Task: estimate the HSE06 result for BaSn2O3 (Pca2_1).
Answer: calculated electronic band gap of a single layer 2.84 eV